According to PBE0-D3(BJ)/SMD//B3LYP-D4 with no outer waters, the aqueous conversion of [NbO(O2)(OH)(H2O)3] (distorted pentagonal bipyramidal, singlet, ligand bound by 2 O) to [Nb(O2)(OH)3(H2O)2] (pentagonal bipyramidal, singlet, ligand bound by 2 O) (balanced by liquid water; ligand, in any protonation state: peroxide) (remark: not checked against measurements) has a ΔG°(25 °C) of -13.0 kJ mol⁻¹.
According to ωB97M-V/SMD//B3LYP-D4 with no outer waters, the aqueous conversion of C5H9NO4 (singlet, protonated at amine N and carboxyl O) to C5H9NO4 (singlet, closed by a hydrogen bond from an acidic OH to another of its oxygens, protonated at amine N and carboxyl O) (ligand, in any protonation state: L-glutamate) (remark: not checked against measurements) has a ΔG°(25 °C) of -6.1 kJ mol⁻¹.